Calculated properties

Compound & Case & Method & Remark & Adsorption energy (negative if bound) [eV] \\
\hline
acetylacetone (enol) adsorbed on amorphous SiO2 with 2.1 OSiMe3 and 2.1 OH per nm² & molecular adsorption, coverage 0.69 nm⁻² & HSE06-D3//r2SCAN+rVV10 & not checked against measurements; one small patch, and a learned potential made the glass; the surface is metastable, as it has a lower form; at best metastable, as a reacted form is lower in r2SCAN+rVV10 & -0.75 \\